## a single Au adatom at an A step (with a square microfacet) of Os(0001)
RPBE results
remark: the same calculation in r2SCAN+rVV10 missed its lab check on metal adatoms
adsorption energy at the step's foot, from the free atom (negative if bound): -3.342 eV

## bare W(110) surface, surface W atom (bonded to 10 W, and to 3 C of the adsorbate; 0.1 Å above the adsorbate-free surface's top heavy atom) beside intact adsorbed Mo(C6H6)2, 0.88 nm⁻² coverage
RPBE ΔSCF on r2SCAN+rVV10 geometries results
remark: its lab check passed, but had no case like this; partly dissociated, with a bond stretched by over 18%
core-level W 4f7/2 binding energy (from the Fermi level, calibrated to one measured line): 31.28 eV
core-level W 4f7/2 binding-energy shift (relative to the substrate's own line): -0.11 eV

## O vacancy in the near-interface region of SiO2 on strained Si0.5Ge0.5(001) (matched to Si), 0.9 Å into the Si0.5Ge0.5 from interface 1, total charge 0, reaction: Si-Si + HF → Si-F + H-Si
HSE06 + transition-state theory with a kT/h prefactor results
remark: one path at one site in one model; the reactants have a lower arrangement; not checked against measurements
log10 of the zero-point-corrected forward rate per second (at 125 °C): 4.0
log10 of the zero-point-corrected forward rate per second (at 400 °C): 7.9

## aqueous conversion of [Sn(CH2N5)(CH3N5)(OH)] (distorted trigonal pyramidal, singlet, ligand bound by 2 ring N, protonated at ring N) to [Sn(CH2N5)2(H2O)2] (seesaw, singlet, ligand bound by 2 ring N), balanced by liquid water; ligand, in any protonation state: 5-aminotetrazolate
PBE0-D3(BJ)/SMD//B3LYP-D4 with no outer waters results
remark: not checked against measurements
standard Gibbs energy change at 25 °C: 16.1 kJ/mol

## C-type Y2O3, nitrogen substituting for oxygen paired with aluminum substituting for yttrium, charge +2, spin 1/2, on the Y site with 6 O at a mean 2.28 Å, about C1 symmetry, nucleus: Al with 3 O at 1.78 to 1.81 Å and 1 N at 1.92 Å, part of the defect, 1.92 Å from the atom with the most spin
DD-PBE0 on HSE06 geometries results
net spin on the atom (in its Voronoi cell): 0.000 electrons

## gaseous ZnMe2(NCMe), name: (acetonitrile)dimethylzinc
binary-encounter-Bethe (BEB) theory on G0W0 levels//ωB97X-D3(BJ) results
remark: not checked against measurements
total electron-impact ionization cross section at 70 eV: 16.4 Å²
total electron-impact ionization cross section at 100 eV: 16.2 Å²
total electron-impact ionization cross section at 200 eV: 13.4 Å²
total electron-impact ionization cross section at 500 eV: 8.32 Å²
total electron-impact ionization cross section at 1000 eV: 5.21 Å²

## Si-H bond oxidation by H2O2 together with HCl in water, with the Si(SiH3)F2-H cluster representing silicon, 3 extra explicit H2O, preassociated etchant at 1 mol/L, multistep oxidation
r2SCAN-D4/SMD//B3LYP-D4 results
remark: this method missed its lab check
Gibbs energy of the reactant complex relative to the separated reactants (25 °C): 23.0 kJ/mol
Gibbs energy of the intermediate relative to the separated reactants (adduct, 25 °C): 44.7 kJ/mol
Gibbs energy of the second transition state relative to the separated reactants (Si-O forms, H-O forms, Si-H breaks, O-O breaks and H transfer, 25 °C): 56.9 kJ/mol
Gibbs energy of the product complex relative to the separated reactants (25 °C): -452.3 kJ/mol

## H/Si(100)-(2×1) at 1 ML coverage (one H on each dimerized Si), band of the antisymmetric Si-O stretch of O bonded to C and Si (mixed with the O-C stretch of CH3 bonded to O; one mode per cell) at the reacting site after the step Si-H* + Si(nPr)(OMe)3 → Si-Si(nPr)(OMe)2* + MeOH, cell area 1.2 nm²
DFT (PBEsol) results
remark: the product may have lower forms
harmonic wavenumber: 792 cm-1

## non-crystalline InGaZnO4 formed by cooling at 3 kelvin per picosecond, O atom (bonded to 1 In, 1 Ga and 1 Zn; 2.57 Å from the defect) at an O vacancy (charge 0; the missing O was bonded to 1 In, 1 Ga and 1 Zn; nearest metals Zn at 1.5 Å, In at 1.6 Å, Ga at 2.6 Å, Ga at 3.3 Å and In at 3.7 Å)
LAK on r2SCAN geometries results
remark: such values missed their lab check; a learned potential made the glass
quadrupole coupling C_Q of ¹⁷O: 2.87 MHz

## H/diamond(110), reaction H(g) + H* → H2(g) (abstraction by a radical) at a surface C atom, 1.07 nm² surface cell
r2SCAN+rVV10 results
remark: not checked against measurements
adsorption energy before reaction (negative if bound): -0.12 eV
reaction energy (from the separated reactants to the separated products): -0.48 eV
reaction energy (from the separated reactants to the adsorbed products, before desorption): -0.57 eV
desorption energy of the gaseous product: 0.09 eV

## zinc-blende SiGe, germanium divacancy, ordered compound, not a random alloy, M_tot(q = 0) = 0 μB, M_tot(q = -1) = 1 μB
DFT (r2SCAN) results
remark: the same atoms are lower as another defect; the spin is unsure; may be a broken-symmetry spin state; such energies were too low in their lab check
vertical emission energy if radiative (electron capture at charge 0): 0.42 eV
vertical photoionization energy (electron release from charge -1): 0.64 eV
vertical emission energy if radiative (hole capture at charge -1): 0.13 eV
vertical photoionization energy (hole release from charge 0): 0.36 eV

## all-amorphous HfO2-on-In2O3 stack, In atom (bonded to 5 O at 2.03 to 2.28 Å; 4.2 Å from the defect's centre; 3.1 Å into the amorphous In2O3 from the interface) at an O vacancy with added N (charge +5; 0.4 Å into the amorphous In2O3 from the interface) in a stack
r2SCAN ΔSCF on HSE06 geometries results
remark: atoms' shifts narrowly missed their lab check; one small model of the interface; includes a wider rearrangement of the stack; an unsure alignment; atoms move off their sites; the passivant doesn't stay bonded at the defect; a lower structure may be missing
core-level In 3d binding-energy shift (relative to the mean line inside the amorphous In2O3 without the defect): 0.32 eV

## amorphous In-Ga-Zn oxide (In:Ga:Zn = 2:1:2), Zn atom (bonded to 4 O at 1.88 to 2.04 Å), defect-free, quenched sample 5
r2SCAN with semicore states results
remark: such values missed their lab check; a learned potential made the glass
quadrupole coupling C_Q of ⁶⁷Zn: 34.9 MHz

## monoclinic ZrO2 [P2_1/c], hydrogen interstitial defect paired with niobium substituting for zirconium, charge +1, spin 1/2, about C1 symmetry, nucleus: O with 1 H at 1.93 Å, 1 Nb at 2.05 Å and 2 Zr at 2.10 to 2.16 Å, 2.05 Å from the atom with the most spin
DD-PBE0 on HSE06 geometries results
isotropic ¹⁷O hyperfine coupling a: 2.33 MHz
axial ¹⁷O hyperfine coupling b (A∥ = a + 2b): -3.83 MHz
quadrupole coupling eQVzz/h of ¹⁷O: -1.62 MHz
net spin on the atom (in its Voronoi cell): 0.032 electrons

## BN [F-43m], lattice B atom given an initial recoil energy, struck atom bonded to 4 N, 184 atoms per cell, 0 K, momentum transfer along [-1 0.15 0.55], 46° off the direction to a bonded atom, N lying 2.9 Å downrange at a lateral offset of 0.7 Å
r2SCAN molecular dynamics results
remark: not checked against measurements
energy stored in the relaxed damage (after a recoil of 97.2 eV): 15.45 eV
energy stored in the relaxed damage (after a recoil of 106 eV): 15.45 eV

## a-InZnO (In:Zn = 5:1), O atom (bonded to 2 In and 2 Zn; 3.73 Å from the defect) at interstitial H (charge -1; as a hydroxyl; nearest metals Zn at 2.5 Å, In at 2.6 Å, In at 2.9 Å, In at 2.9 Å and In at 3.0 Å)
HSE06 on r2SCAN geometries results
remark: such values missed their lab check; a learned potential made the glass; it may ionize in a larger cell; metals trap two of the electrons, and in HSE06 such forms are almost never as stable as charge +1
quadrupole coupling C_Q of ¹⁷O: 2.73 MHz

## monoclinic HfO2 [P2_1/c], zirconium substituting for hafnium paired with zirconium substituting for hafnium, total spin moment of 0 μB in the 0 charge state and 1 μB in the -1 charge state
DFT (r2SCAN) results
remark: one charge would lose its carrier to a band; from an extrapolated curve; such values missed their lab check
relaxation energy (charge -1, from the geometry of charge 0): 0.65 eV
Huang Rhys factor (charge -1, from the geometry of charge 0): 16

## pristine Au(111), band of the antisymmetric Si-C stretch of CH3 bonded to Si (mixed with the rock of CH3 bonded to Si; one mode per cell) at the reacting site after the step SiMe3(NMe2) → SiMe3* + NMe2*, cell area 1.2 nm²
DFT (PBEsol) results
remark: not checked against measurements; the real surface's full reconstruction is left out; the product may have lower forms
infrared intensity (per cell, field normal to the surface): 0.0 km/mol

## InAl3P4 [P-43m], zirconium substituting for indium, ordered alloy, elemental reference states for all atomic chemical potentials
rev-vdW-DF2 with HSE06 band edges results
remark: not checked against measurements
formation energy with Fermi level in mid gap: -0.09 eV
most stable charge with Fermi level in mid gap: 1 e

## OH(ad) → H(ad) + O(ad) on the Si-terminated tetragonal WSi2(112) slab pre-dosed with 14.5 O per nm², surface cell area 1.24 nm²
optB88-vdW//rev-vdW-DF2 results
remark: the same calculation in rev-vdW-DF2 missed its lab check on clean surfaces' barriers; the layer has a lower arrangement that the search missed; the surface itself rearranges; the layer rearranges into a lower form than its reference; may include a further rebuilding of the surface
energy of the transition state less that on the clean surface, both relative to the gas: 0.17 eV

## BaF2 [Fm-3m], fluorite structure, uniaxial tension along [100], all other stress components relaxed
RPBE results
remark: the same calculation in r2SCAN missed its lab check; in r2SCAN an instability sets in before the peak
ideal tensile strength (first peak of the true stress): 22.0 GPa

## Al(C2H5)Cl* → Al(C2H5)* + Cl* on the Al-terminated NiAl(100) surface
harmonic transition-state theory on optB88-vdW//rev-vdW-DF2 results
remark: the same calculation in rev-vdW-DF2 missed its lab check on barriers
log10 of the forward rate constant in s⁻¹ (200 °C): 11.7
log10 of the forward rate constant in s⁻¹ (300 °C): 11.9
log10 of the forward rate constant in s⁻¹ (400 °C): 12.0
log10 of the backward rate constant in s⁻¹ (300 °C, per site at unit coverages): 7.3

## interstitially incorporated Rh in H-containing amorphous SiBCN (8% H), q = 0, average of the lowest-energy sites of the cells
DFT (r2SCAN) results
remark: this method missed its lab check; the glass is a bond-switching model; the guest binds to a flaw of the glass in some cells; charge or spin leaves the guest in some cells
distance from Rh to its nearest atom: 2.02 Å

## substitutional S–V_Al pair diffusion along the Σ3 (112)[1-10] symmetric tilt grain boundary in CsCl-type RuAl
RPBE results
remark: not checked against measurements; the defect's lowest form includes an antisite, and might come apart; not relaxed in its magnetic state
segregation energy from the same defect in bulk RuAl (negative if bound): -0.48 eV

## non-crystalline In–Ga–Zn oxide with [In]:[Ga]:[Zn] = 3:2:1, O atom (bonded to 1 In, 1 Ga and 1 Zn; 2.68 Å from the defect) at interstitial H (charge -1; as H on metal; nearest metals In at 1.9 Å, In at 1.9 Å, Zn at 2.3 Å, In at 2.7 Å and Ga at 3.3 Å)
HSE06 on r2SCAN geometries results
remark: such values missed their lab check; a learned potential made the glass; usually not the lowest form at this charge
quadrupole coupling C_Q of ¹⁷O: 5.10 MHz

## P at a Σ = 13 (510)[001] symmetric tilt GB in face-centred cubic Cu, preferred segregation site, areal solute density 1/0.98 nm⁻²
DFT (r2SCAN) results
shortest P-Cu distance from the solute: 2.25 Å
Bader charge of the P solute: -0.56 e
Voronoi volume of the P solute: 11.6 Å³

## gaseous SiHFI2, name: fluorodiiodosilane
binary-encounter-Bethe (BEB) theory on G0W0 levels//ωB97X-D3(BJ) results
remark: not checked against measurements
total electron-impact ionization cross section at 100 eV: 13.5 Å²
total electron-impact ionization cross section at 200 eV: 10.2 Å²
total electron-impact ionization cross section at 500 eV: 5.77 Å²
total electron-impact ionization cross section at 1000 eV: 3.45 Å²

## TaN [P-62m], P migration by the interstitial mechanism, at rest P takes a site of N and pushes that atom out, in the fastest direction, along [001]
RPBE + harmonic transition-state theory on rescaled r2SCAN geometries and vibrations results
remark: not checked against measurements; the small cell strains the interstitial, raising its energy; the small cell strains the saddle, raising its energy; one saddle of the network is mostly a move of host atoms, with an assumed prefactor; a lower path may have been missed; most of the impurity would be trapped at vacancies, so a measured diffusivity would be lower
log10 of the diffusivity in m²/s (100 °C): -66.0
log10 of the diffusivity in m²/s (400 °C): -39.9
log10 of the diffusivity in m²/s (800 °C): -27.8
activation energy of diffusion (Arrhenius slope at 400 °C): 4.33 eV
log10 of the diffusion prefactor D0 in m²/s (400 °C): -7.5

## bare α-Al2O3(0001), ordered monolayer of the carboxylic acid C7H5F9O2 (R-COOH → RCOO* + H*, R = 1H,1H,2H,2H-perfluorohexyl, H* on a surface anion), 2.56 molecules per nm², 1 per cell
rev-vdW-DF2 results
remark: this kind of calculation missed its lab check; includes a rearrangement of the surface
monolayer thickness (from the uncoated surface's top atom to the molecules', not counting H): 7.4 Å

## Ti [P6_3/mmc], free-standing (10-10) slab, 0.51 nm thick,, 4 atomic layers, both surfaces Ti-terminated and cleaved 0.85 Å above the next layer, T = 300 K, transport along [0001]
PBEsol on rescaled r2SCAN geometries results
remark: not checked against measurements; a lower magnetic state may have been missed; functionals differ widely on its moments
ballistic conductance per width (Fermi level shifted by -0.2 eV): 7.61 G₀/nm
ballistic conductance per width (Fermi level shifted by -0.1 eV): 7.19 G₀/nm
ballistic conductance per width (Fermi level shifted by +0.1 eV): 5.27 G₀/nm
ballistic conductance per width (Fermi level shifted by +0.2 eV): 6.02 G₀/nm

## vacancy-compensated La-doped Pca2₁ ZrO2, La on 6.25% of cation sites and vacancies on 1.56% of O sites, 0% biaxially strained (001) film, disorder represented by a single Zr30La2O63 SQS, concerted polarization flip via Pbcm as the oxygens pass between cations from one side of their plane to the other
r2SCAN+rVV10 results
volume per cation site (at the transition state): 33.91 Å³
computed band gap (at the transition state): 3.80 eV

## monoclinic Ga2O3, tellurium substituting for oxygen, charge +1, spin 1/2, on the O site with 3 Ga at a mean 1.91 Å, about Cs symmetry, nucleus: Ga with 5 O at 1.90 to 2.14 Å and 1 Te at 2.53 Å, 2.53 Å from the atom with the most spin, mean of 2 alike
hybrid DFT (HSE06) results
remark: this charge is never the stable one; the isotropic part lacks core polarization
isotropic ⁶⁹Ga hyperfine coupling a: 22.7 MHz
axial ⁶⁹Ga hyperfine coupling b (A∥ = a + 2b): 4.42 MHz